First-principles data

crystal & space group & theory & calculated smallest direct gap [eV] \\
\hline
MgSi5P2 & P-4m2 & HSE06 & 0.88 \\